Calculated properties

PBEsol on HSE06 geometries run on B1 MgO, Ti–N defect pair (Ti(Mg)–N(O)), charge 0, spin 1/2, about C4v symmetry, nucleus: Mg with 5 O at 2.09 to 2.14 Å and 1 N at 2.12 Å, 2.91 Å from the atom with the most spin, mean of 4 alike finished: ²⁵Mg nuclear quadrupole coupling constant = -4.93 MHz, net unpaired spin inside the atomic Voronoi polyhedron = 0.001 electrons